Computed values

Ag8Al3Ga3 (#6), Pm atomic arrangement with 29% mixed pairs / BLYP (remark: doubtful: it includes the strain energy of another functional's geometry) / configurational energy relative to the ordered Pm structure containing 67% unlike pairs: -4.915 meV atom⁻¹
GeBiSbSe4 (#6), Pm atomic arrangement with 56% mixed pairs / r2SCAN+rVV10 / configurational energy relative to the ordered Pm structure containing 67% unlike pairs: -2.252 meV atom⁻¹